HSE predicts that an O vacancy defect complexed with substitutional Zn on the Ga site in β-gallium oxide (charge 0, spin 1/2, on the O site with 3 Ga at a mean 1.91 Å and the Ga site with 6 O at a mean 2.00 Å, about C1 symmetry, nucleus: Zn with 5 O at 1.96 to 2.16 Å, part of the defect, 3.38 Å from the atom with the most spin) (remark: this charge is never the stable one) has a quadrupole coupling eQVzz/h of ⁶⁷Zn of 28.3 MHz, a field-gradient asymmetry η of 0.38, a net spin on the atom (in its Voronoi cell) of 0.064 electrons, a net s spin on the atom (in its PAW sphere) of 0.003 electrons, a net p spin on the atom (in its PAW sphere) of 0.005 electrons and a net d spin on the atom (in its PAW sphere) of 0.008 electrons. GGA-PBEsol gives O substituting for N at the Σ5 (310)[001] symmetric tilt grain boundary in rock-salt TiN (1 solute atom per 0.57 nm²) (remark: not checked against measurements) a segregation energy from a substitutional site in bulk TiN (negative if bound) (most stable site) of -0.64 eV. HSE06-D3(BJ)//r2SCAN+rVV10 gives the reaction O-WF5* + MeOH → O-WF4(OMe)* + HF (co-reactant's ligand exchange; following O-H* + WF6 → O-WF5* + HF; the grafted W is bonded to one O of the surface) on α-cristobalite SiO₂(101) with a single-silanol density of 4.9 nm⁻² (1.63 nm² supercell) a lowest unoccupied level of the slab (after the step, with any gaseous product gone, relative to vacuum) of -4.00 eV. ωB97M-V/SMD//B3LYP-D4 gives the aqueous cleavage of the Sn-O bond of Sn(OH)3-OIn(OH)2(H2O) (a cluster model of an oxide of In, Ga, Zn or Sn, such as IGZO or ITO) by oxalic acid (3 additional explicit water molecules, 1 M etchant, pathway in which the metal first binds the incoming group) (remark: this method missed its lab check; includes the metal's uptake of water; the metal may hold too few waters; forms with a further bridge, which can be much lower, were left out) an electronic energy of the reactant complex relative to the separated reactants of -124.6 kJ/mol, an electronic energy of the first transition state relative to the separated reactants (Sn-O forms) of -120.1 kJ/mol, an electronic energy of the intermediate relative to the separated reactants (with the bond whole and a new group other than water on the metal) of -198.9 kJ/mol, an electronic energy of the second transition state relative to the separated reactants (Sn-O breaks and H transfer) of -105.0 kJ/mol and an electronic energy of the product complex relative to the separated reactants of -172.6 kJ/mol. HSE06 on r2SCAN geometries gives an O atom (bonded to 4 In; 2.61 Å from the defect) at an O vacancy holding one H (charge -1; as H on metal; the missing O was bonded to 4 In; nearest metals In at 1.5 Å, In at 2.1 Å, In at 2.2 Å, In at 2.5 Å and Zn at 3.7 Å) in amorphous multicomponent oxide with In, Ga and Zn cations in a mole ratio of 5:1:6 (remark: such values missed their lab check; a learned potential made the glass; it may ionize in a larger cell; metals trap two of the electrons, and in HSE06 such forms are almost never as stable as charge +1) a quadrupole coupling C_Q of ¹⁷O of 2.63 MHz. PBE0-D3(BJ)/SMD//B3LYP-D4 predicts that the aqueous cleavage of the Zn-O bond of Zn(OH)(H2O)2-OZn(OH)(H2O)2 (a cluster model of an oxide of In, Ga, Zn or Sn, such as IGZO or ITO) by HO2⁻ (keeping its O-O bond) (3 additional explicit water molecules, 1 M etchant, pathway in which the metal first binds the incoming group) (remark: this method missed its lab check; includes the metal's uptake of water; the metal may hold too few waters; forms with a further bridge, which can be much lower, were left out) has a Gibbs energy of the reactant complex relative to the separated reactants (25 °C) of -39.5 kJ/mol. LAK on r2SCAN geometries predicts that an In atom (bonded to 5 O; 3.64 Å from the defect) at interstitial H (charge +1; as a hydroxyl; nearest metals Zn at 2.3 Å, Zn at 2.4 Å, In at 2.5 Å, Zn at 2.5 Å and Zn at 2.6 Å) in amorphous In-Zn oxide (In:Zn = 1:2) (remark: such values missed their lab check, which had only other elements; a learned potential made the glass) has a quadrupole coupling C_Q of ¹¹⁵In of 114 MHz. LAK on r2SCAN geometries gives Bi-doped GaN (P63mc, 2.78% of N sites substituted, 1.2×10²¹ cm⁻³) (periodic neutral impurities, r2SCAN lattice of the undoped host, spin-orbit coupling neglected) (remark: not checked against measurements) a dopant scattering potential for electrons (rms matrix element times cell volume, between states 0.61 Å⁻¹ apart and 1.21 eV from the band edge) of 74 eV Å³. optB86b-vdW on r2SCAN geometries gives Hf impurity in niobium trialuminide (I4/mmm) (rich limits from the elemental reference phases or the onset of spontaneous vacancy formation, neglecting secondary compound phases) (remark: the same calculation in r2SCAN missed its lab check; this route is in doubt) an equilibrium activation energy of diffusion by Al vacancies, from its most stable site (Nb-rich) of 2.64 eV and an equilibrium activation energy of diffusion by Al vacancies, from its most stable site (Al-rich) of 5.44 eV. r2SCAN with semicore states predicts that a Zn atom (bonded to 4 O at 1.87 to 1.99 Å) in amorphous multicomponent oxide with In, Ga and Zn cations in a mole ratio of 1:3:6 (no defects, quench #8) (remark: such values missed their lab check; a learned potential made the glass; the sign means little, as η is near 1) has a quadrupole coupling C_Q of ⁶⁷Zn of 20.9 MHz. r2SCAN+rVV10 predicts that the Pd_3 cluster on Mo(110) with a 1/2 ML (2×1) O overlayer in threefold hollows (lowest-energy isomer located, incl. any surface reaction) (remark: this method missed its lab check; it reacts with the surface, and a lower structure may well be missing; this method wrongly makes the bulk metal magnetic) has an energy per atom relative to the bulk metal of 0.21 eV. collision-limit rate theory on PW6B95-D3(BJ)//ωB97X-D3(BJ) gives the vapor-phase ligand metathesis of NbHCl₄ with BH₃ giving NbH₂Cl₃ and BH₂Cl (remark: not checked against measurements; no saddle was found, and the real rate may be far lower) a log10 of an upper bound on the rate constant in cm³ molecule⁻¹ s⁻¹ (100 °C, high-pressure limit) of -12.5, a log10 of an upper bound on the rate constant in cm³ molecule⁻¹ s⁻¹ (200 °C, high-pressure limit) of -11.5, a log10 of an upper bound on the rate constant in cm³ molecule⁻¹ s⁻¹ (300 °C, high-pressure limit) of -10.9 and a log10 of an upper bound on the rate constant in cm³ molecule⁻¹ s⁻¹ (400 °C, high-pressure limit) of -10.4.